Simulation summary

According to TASK, the (100) surface plane of Au-Cu compound Au3Cu in #59 (11.6 Å thin film) has a vacuum work function of 4.78 eV.